Simulation summary

Hf8C4N in R-3m
functional: DFT-r2SCAN
density of states within about 0.4 eV of the Fermi level: 0.338 states/eV per atom

Co1 Mn4 Ni3 in Fmm2
functional: MEAM (force field)
remark: not the ground state
volume: 11.7 Å³/atom

Al1 Ga1 In3 Pt1 in I2₁2₁2₁
functional: MACE-MPA-0 (machine-learned potential)
bulk modulus: 59 GPa

scheelite-type SrMoO₄ in I4₁/a, point defect Y_{Mo}, dopant: Y, 12.5%
functional: r2SCAN+D3(BJ)
calculated widest gap near the Fermi level: 2.599 eV
calculated gap between filled and empty levels: 0.548 eV

stibnite Sb₂S₃ in Pnma, point defect Zr_{Sb} (3-fold site), 1/16 substitution
functional: PET-OMAD-S+D3(BJ) (machine-learned potential)
substitution energy: -3.65 eV

SrNiAl2 in R-3m, (11-20) surface, 8.3 Å film
functional: MACE-MPA-0 (machine-learned potential)
surface energy: 0.99 J/m2

Sc3Rh2PdGa3 in P31m, neutral Sc-on-Rh antisite, 27-atom cell
functional: rev-vdW-DF2
density of states within about 0.4 eV of the Fermi level: 0.654 states/eV per atom

Mo1 N4 Nb2 Zr1 in P3m1, (11-20) facet, 7.5 Å slab
functional: optPBE-vdW
work function: 4.07 eV

AlB2-type MgB2 in P6/mmm, Mo substituting for Mg, 1 in 8
functional: DFT (LDA)
density of states within about 0.4 eV of the Fermi level: 0.312 states/eV per atom

Ga3 Ge2 Pt1 Sc2 Y1 in Amm2, point defect Hᵢ⁰, periodic cell with 36 atoms
functional: DFT-HSE06
density of states within about 0.4 eV of the Fermi level: 0.324 states/eV per atom

Al5 Cu2 Ni1 Pt2 in Amm2
functional: DFT-r2SCAN
formation energy: -0.62 eV/atom

Ca1 O12 Sr3 Zr4 in Pm
functional: rSCAN
calculated band gap: 4.30 eV

Mo4 Ni1 Ta5 in P4/mmm, (101) facet, 9.4 Å slab
functional: DFT-HSE06
work function: 3.51 eV

RuAl2 in Fddd, (100) surface, 3.5 Å film
functional: DFT-PBEsol
work function: 3.77 eV

Ge4 S4 Sn1 Te1 in R3m, (11-20) facet, 3.9 Å slab
functional: DFT-PBEsol
ionization potential: 4.93 eV

Ce1 Pt1 in Cmcm
functional: DFT-r2SCAN
magnetic moment: 0.41 μB/atom